SnS2, free-standing 2D crystal / r2SCAN+SOC (remark: without LO-TO splitting) / highest zone-center phonon frequency 368 cm-1
alpha-cristobalite-like CO2 [P4_12_12], +1.5% strain along [001], no Poisson relaxation / PBE / mean distance to the nearest neighbour 1.383 Å / shortest distance from C to its first shell of neighbours 1.383 Å / longest distance from C to its first shell of neighbours 1.432 Å